When layered hexagonal MgMoN₂ (biaxial ε∥ = +1.6%, (112̄0) plane) is calculated with WC, the computed Eg is 0.8 eV.
We ran r2SCAN on ordered Si₀.₅Sn₀.₅ (P3m1, trigonal) and found that its computed Eg is 0.6 eV.
When BeSe (P4₂/mnm, tetragonal) is calculated with TM, the computed Eg is 2.8 eV. Experiment gives BeSe (F-43m) a band gap of 4.2 eV.
When AlBNP (Pmc21) (+1.5% biaxial strain in the (100) plane) is calculated with GW (G0W0 from r²SCAN) (remark: doubtful: the pseudopotential, basis or grid may have caused an error), the computed Eg is 1.7 eV.